Computed values

Task: estimate the r²SCAN result for strontium hexafluorosilicate [R-3m].
Answer: G-modulus 32 GPa and elastic modulus 83 GPa